1. NbZr2HfO8 [I-4, #82]: DFT (PBEsol) cell volume per atom 10.9 Å3/atom
2. NbTaCN [P-6m2, #187], (0001) plane strained biaxially by +1%: DFT (PBEsol) cell volume per atom 11.1 Å3/atom